Simulation summary

Task: estimate the PET-OMat-S (machine-learned potential) result for BiCa (space group P63/mmc, hexagonal) (+1.6% biaxial (0001) strain at constant perpendicular cell length).
Answer: lowest optical phonon at the zone centre (negative if imaginary) 51.01 cm⁻¹